## tungsten carbide (space group P-6m2), dissolved Ga, rich limits from the elemental reference phases or the onset of spontaneous vacancy formation, neglecting secondary compound phases
optB86b-vdW on r2SCAN geometries results
remark: the same calculation in r2SCAN missed its lab check
Q (V_W mechanism, equilibrium, W-rich, from the most stable site): 9.19 eV
equilibrium activation energy Q for diffusion via C vacancies in the W-rich limit, measured from its lowest-energy site: 5.52 eV
equilibrium activation energy Q for diffusion via W vacancies in the C-rich limit, measured from its lowest-energy site: 8.70 eV
Q (V_C mechanism, equilibrium, C-rich, from the most stable site): 6.99 eV

## isolated Al adatom at the A-type step (square microfacet) of Hf(0001)
r2SCAN+rVV10 results
remark: this method missed its lab check on barriers; the slab's magnetism may be an artefact
energy barrier for hops parallel to the step, at its lower edge: 0.568 eV
step-descent barrier by hopping, from the upper step edge: 1.108 eV
energy barrier for an adatom at the upper step edge to descend by exchange with a step-edge atom: 0.505 eV

## Y- and Mo-codoped o-Hf0.5Zr0.5O2 (Pca2₁), Y at 12.5% and Mo at 6.25% of the cation sublattice, no applied stress, Hf13Zr13Y4Mo2O64 quasirandom supercell (one configuration), homogeneous reversal via polar-spacer layer interchange
r²SCAN results
remark: the same calculation in r2SCAN+rVV10 missed its lab check; real films switch at far lower fields
intrinsic E_c from the steepest slope of the path (forward): 8.2 MV/cm
intrinsic coercive field from the maximum slope of the switching path, backward: 5.3 MV/cm

## CH3CH(CH2)O(ads) → CH3CHCH2(ads) + O(ads) on Ti5Si3(0001) with mixed Si/Ti termination
RPBE//rev-vdW-DF2 results
remark: the program warned about an electronic state; no saddle, as the path falls straight to the products; the top lies below the separated reactants or products
E_a along the proposed path (from the adsorbed reactant): -0.09 eV

## Ge(100)-(2×1), with one Cl on each dimer atom, recoil ejection of GeCl from the surface, kick 25° from the outward normal at a random open azimuth to the group GeCl as a whole, which has 3 Ge-Ge bonds to the surface and whose Ge lies 2.03 Å below the highest atom, 1.28 nm² cell at 0 K, one trajectory after a recoil of 6.356 eV, the departing fragment being the kicked atoms with any ligands that hung on them, less any that have broken away
r2SCAN molecular dynamics results
upward displacement of the departing fragment at t = 18.79 fs: 0.56 Å
upward displacement of the departing fragment at t = 36.4 fs: 1.01 Å
upward displacement of the departing fragment at t = 61.09 fs: 1.52 Å
upward displacement of the departing fragment at t = 91.37 fs: 2.06 Å
upward displacement of the departing fragment at t = 122.53 fs: 2.55 Å
upward displacement of the departing fragment at t = 158.26 fs: 3.06 Å

## α-cristobalite SiO2(101) with 4.9 single silanols per nm², reaction La-O-H* + LaCp3 → La-O-La(C5H5)2* + CpH (next cycle's ligand exchange; following O-H* + LaCp3 → O-La(C5H5)2* + CpH and then O-La(C5H5)2* + H2O → O-La(C5H5)(OH)* + CpH and then O-La(C5H5)(OH)* + H2O → O-La(OH)2* + CpH; the grafted La is bonded to two O and two OH of the surface), 1.63 nm² cell
HSE06-D3(BJ)//r2SCAN+rVV10 results
remark: r2SCAN+rVV10 missed its lab check on barriers; a higher saddle may lie on the way; the reference surface relaxed to a lower form; the starting fragment isn't quite the equation's
barrier height ΔE‡ referenced to the adsorbed reactant state: 0.94 eV
TS energy relative to isolated reactants: -0.77 eV
transition-state energy relative to the adsorbed products: 0.62 eV

## beta-Ga2O3 (space group C2/m), C on O's site next to interstitial Li, charge 0, spin 1/2, on the O site with 4 Ga at a mean 2.01 Å, about C1 symmetry, nucleus: Ga with 5 O at 1.92 to 2.12 Å and 1 C at 2.23 Å, 2.23 Å from the atom with the most spin
HSE06 results
remark: this charge is never the stable one
⁶⁹Ga nuclear quadrupole coupling eQV_zz/h: -11.0 MHz
nuclear quadrupole coupling asymmetry η: 0.36
Voronoi spin population of the atom: 0.076 electrons
PAW-sphere s spin population of the atom: 0.018 electrons
p-orbital spin population in the atom's PAW sphere: 0.034 electrons
d-orbital spin population in the atom's PAW sphere: 0.019 electrons

## Ir atom dissolved interstitially in amorphous ZrO2, charge state q = +1, arithmetic mean over cells
r²SCAN results
remark: a learned potential made the glass; a saddle is unconfirmed
Bader charge of iridium (Ir) at the saddle point of the diffusion hop: 0.47 e
total spin magnetic moment at the top of the migration barrier: 0.0 Bohr magnetons
closest-atom distance from Ir in the transition-state configuration for migration: 2.03 Å
deformation energy of the glass at the diffusion transition state: 2.68 eV

## subsurface N interstitial in TiSi(210) (Si/Ti termination), axes b < c < a, 1.0 N atoms/nm², most stable site 2.15 to 4.3 Å deep
RPBE on rescaled rev-vdW-DF2 geometries results
remark: the same calculation in rev-vdW-DF2 missed its lab check on pure metals
absorption energy of N relative to NH3(g) − 3/2 H2(g) (negative = exothermic): 1.39 eV
E − E(N on surface): 1.36 eV

## Hf(NH3)Cl2(ads) → Hf(NH3)Cl(ads) + Cl(ads) on HfN(100) with mixed Hf/N termination
harmonic transition-state theory on optB88-vdW//rev-vdW-DF2 results
remark: the same calculation in rev-vdW-DF2 missed its lab check on barriers; a lower minimum than the products' lies just after the saddle
log10 of the reverse rate coefficient in s⁻¹ per surface site at 300 °C, for unit coverages of the reacting species: 10.9

## interstitial F in amorphous In-Ga-Zn oxide (In:Ga:Zn = 3:1:1), mean over 5 sites with 3 In around the defect's anion
HSE06 results
remark: a learned potential made the glass; not checked against measurements; a lower hop is often missed; one hop doesn't show how mobile it is
lowest barrier to a single site-to-site hop of F, q = -1: 0.84 eV

## all-amorphous Al2O3-on-In3GaZn2O8 stack, Al atom (bonded to 3 O at 1.75 to 1.81 Å and 1 In at 2.89 Å; 1.6 Å from the defect's centre; 0.3 Å into the amorphous Al2O3 from the interface) at an O vacancy (charge 0; 0.6 Å into the amorphous In3GaZn2O8 from the interface) in a stack
HSE06 results
remark: one small model of the interface
ground-state Al partial charge from intrinsic atomic orbitals: 1.00 e

## SiHCl3* dissociation to SiHCl2* + Cl* on the (111) face of Si-terminated CoSi2 carrying 1.3 ⁱPr-amd per nm², 1.49 nm² cell, iPr-amd: N,N'-diisopropylacetamidinate
r2SCAN+rVV10//rev-vdW-DF2 results
remark: the same calculation in rev-vdW-DF2 missed its lab check on clean surfaces' barriers; the clean surface's cell may differ in width; it binds differently on the clean surface
transition-state energy relative to that on the clean surface, both referenced to the gas phase: -0.04 eV

## non-crystalline In–Ga–Zn oxide with [In]:[Ga]:[Zn] = 2:3:1, O atom (neighbours Ga at 1.83 Å (which has 4 O), Ga at 1.86 Å (4 O), Ga at 1.92 Å (5 O)), quenched structure 8, no defects, broadening of 1 eV, energy axis shifted so the ZnO peak matches experiment
r2SCAN with half a core hole results
remark: such values missed their lab check; a learned potential made the glass
rising-edge energy at 0.25 Mb in the O K-edge absorption spectrum: 533.27 eV
O K-edge absorption centroid position in the 528–548 eV window: 539.53 eV
O K-edge XAS peak position (1st of 2 peaks): 538.0 eV
O K-edge absorption peak energy (2nd of 2 peaks): 542.7 eV

## AlN in the NaCl (B1) structure containing 12.5% beryllium and 12.5% tin on the metal sites, σ = 0, single SQS configuration, Al36Be6Sn6N48
r2SCAN+rVV10 results
volume per cation: 17.42 Å^3

## In-Zn-O in the amorphous phase (In:Zn at. ratio 2:1), In atom (neighbours O at 2.08, 2.11, 2.17, 2.25 and 2.35 Å; H at 1.81 Å; nearest metal Zn at 3.03 Å; 1.81 Å from the defect) at interstitial H (charge -1; as H on metal; nearest metals In at 1.8 Å, In at 1.8 Å, In at 3.2 Å, In at 3.5 Å and In at 3.6 Å)
HSE06 on r2SCAN geometries results
remark: such values missed their lab check, which had only other elements; a learned potential made the glass; usually not the lowest form at this charge; includes a lasting rearrangement of the glass; the sign means little, as η is near 1
QCC C_Q for In-115: 168 MHz
asymmetry parameter of the nuclear quadrupole interaction: 0.88

## CuAu-type In0.5Ga0.5As, tantalum replacing gallium (TaGa), net magnetization 0 μB (q = +2), 1 μB (q = +1)
HSE06 results
remark: such values missed their lab check
emission FWHM at 0 K for electron capture in charge state +2: 0.12 eV

## Ru (space group Fm-3m), in shear on (111) along [1-10], other stresses relaxed
r²SCAN results
remark: not checked against measurements; approximate; only a few wavevectors were tested
true stress at the onset of the first instability (soft phonon mode): 14.7 GPa
shear strain (engineering) at the first loss of stability: 9.4 %

## rearranged form of bare C54-TiSi2(001), after adsorbing 5.1 N per nm², reaction N(g) → N(surface), 1.57 nm² slab cell
r2SCAN+rVV10 results
remark: not checked against measurements; a rebuilt layer, which a real surface needn't reach
average reaction energy from zero to this coverage: -6.49 eV

## palladium silicide (space group P-62m), free-standing 0.87 nm diameter [2-1-10] nanowire, 27 atoms per unit cell, composition Pd18Si9, T = 300 K, transport along the wire axis, projected onto atomic spheres
r²SCAN results
remark: partly reconstructed from the ideal cut; very sensitive to the Fermi level
ballistic conductance fraction at undercoordinated sites: 79.0 %

## gas-phase protolysis PtH2(MeCp)(CH3) + H2 → PtH3(MeCp) + CH4
PBE0-D3(BJ)//ωB97X-D3(BJ) results
remark: the same calculation in ωB97M-V missed its lab check on transition metals' reaction enthalpies
enthalpy of reaction at 298 K: -81.6 kJ/mol

## (0001)-oriented β-Si3N4 with 6.0 NH2 and 6.0 NH surface species per nm², band of the C-C stretch of CH bonded to two C and Hf (the lower in wavenumber of 2 such; one mode per cell) at the reacting site after the step N-H* + HfCp(NMe2)3 → N-Hf(C5H5)(NMe2)2* + HNMe2, 1.5 nm² per periodic cell
PBEsol results
remark: the product may have lower forms
mean bond distance of the stretching bonds: 1.417 Å

## bare anatase TiO2(101), reaction SiH3* → SiH2* + H* (further dissociation; following SiH3(NiPr2) → SiH3* + NiPr2*; the grafted Si is bonded to one O of the surface), 1.16 nm² cell
rev-vdW-DF2//r2SCAN+rVV10 results
remark: not checked against measurements
ΔE_rxn: 0.93 eV
reaction energy to the product, at the best site found: 0.26 eV

## Ce-doped antipolar orthorhombic Pbca Hf0.5Zr0.5O2 with 12.5% of the cation sites occupied by Ce, in-plane lattice fixed to the polar phase's (001) plane at 0% biaxial strain, most stable orientation of this phase, one Hf14Zr14Ce4O64 special quasirandom structure
r2SCAN+rVV10 results
remark: not checked against measurements
total energy relative to the ferroelectric orthorhombic (Pca2_1) film: -5.8 meV per formula unit

## non-crystalline In–Ga–Zn oxide with [In]:[Ga]:[Zn] = 1:3:2, Zn atom (neighbours O at 1.95, 1.99 and 2.19 Å; H at 1.57 Å; nearest metal Ga at 2.84 Å; 1.57 Å from the defect) at an O vacancy holding one H (charge -1; as H on metal; the missing O was bonded to 2 Ga and 1 Zn; nearest metals Ga at 1.5 Å, Ga at 1.6 Å, Zn at 2.0 Å, Ga at 3.5 Å and Zn at 3.5 Å)
r²SCAN results
remark: such values missed their lab check; a learned potential made the glass; metals trap two of the electrons, and in HSE06 such forms are almost never as stable as charge +1
⁶⁷Zn quadrupole coupling constant (C_Q): 29.5 MHz
asymmetry parameter of the nuclear quadrupole interaction: 0.85

## ordered AlSb0.75As0.25 (space group P-43m), indium replacing aluminum (InAl), atomically ordered alloy
r2SCAN+rVV10 with HSE06 band edges results
only thermodynamically stable charge state: 0.00 e

## In-Zn-O in the amorphous phase (In:Zn at. ratio 5:1), In atom (bonded to 5 O; 3.87 Å from the defect) at an O vacancy holding one H (charge +1; as H on metal; the missing O was bonded to 3 In; nearest metals In at 2.0 Å, In at 2.3 Å, In at 2.3 Å, Zn at 3.0 Å and In at 3.4 Å)
r²SCAN results
remark: such values missed their lab check, which had only other elements; a learned potential made the glass
QCC C_Q for In-115: 169 MHz
asymmetry parameter of the nuclear quadrupole interaction: 0.23

## F adatom on bare RuO2(110)
RPBE results
remark: not checked against measurements; the slab's magnetism may be an artefact
E_ads (vs. isolated atom, negative = bound): -3.677 eV

## gallium nitride, boron–aluminum complex (BGa–AlGa), charge +1, Cs symmetry, local vibrational mode: the 10th highest of 10 found about its light atoms, in a phonon gap
r²SCAN results
remark: further local modes may be missing
KE(defect Al)/KE(mode): 0.43
proportion of the vibrational mode's kinetic energy carried by an N neighbour 1.88 Å away from the Al of the defect (greatest share of 3 such neighbours): 0.04
fractional contribution to the kinetic energy of the mode from one nitrogen atom located 1.89 Å from the defect aluminum: 0.04
proportion of the vibrational mode's kinetic energy carried by an N neighbour 1.88 Å away from the Al of the defect (2nd greatest share of 3 such neighbours): 0.04
proportion of the vibrational mode's kinetic energy carried by an N neighbour 1.88 Å away from the Al of the defect (3rd greatest share of 3 such neighbours): 0.03
fractional contribution to the kinetic energy of the mode from one nitrogen atom located 1.53 Å from the defect boron: 0.02

## gaseous TiCl4(OH2), name: aquatetrachlorotitanium
binary-encounter-Bethe (BEB) theory on G0W0 levels//ωB97X-D3(BJ) results
remark: not checked against measurements
electron-impact TICS at 100 eV: 18.9 Å²
electron-impact TICS at 200 eV: 14.9 Å²
electron-impact TICS at 500 eV: 8.69 Å²
electron-impact TICS at 1000 eV: 5.25 Å²

## near-interface V_C at Al2O3/4H-SiC(0001), in 4H-SiC at a depth of 1.4 Å from its Si-face (0001) interface with Al2O3 (no. 1), 4 Si in the site's first shell
HISS results
remark: one site in one model; the same calculation in HSE06 missed its lab check
thermodynamic charge-state transition energy (0/-2) measured from the valence band top of 4H-SiC: 3.34 eV

## cubic Y2O3 (space group Ia-3), N on O's site next to a vacancy of Y, charge -1, spin 1/2, on the Y site with 6 O at a mean 2.28 Å, about C1 symmetry, nucleus: Y with 5 O at 2.14 to 2.29 Å, 3.48 Å from the atom with the most spin
r2SCAN on HSE06 geometries results
remark: this charge is never the stable one
Voronoi spin population of the atom: 0.005 electrons